{"formula": "Cr9Co2Ir", "sg": "No. 71", "xc": "PBEsol", "electronic DOS in a window of about ±0.4 eV centered on the Fermi energy [states/eV per atom]": 1.168, "spin polarization around the Fermi energy [%]": -0.21, "largest atomic spin magnetic moment [Bohr magnetons]": 1.129, "Cr3Ir–Cr3Co mixing energy (Immm endmembers as reference) [meV/atom]": 0.682}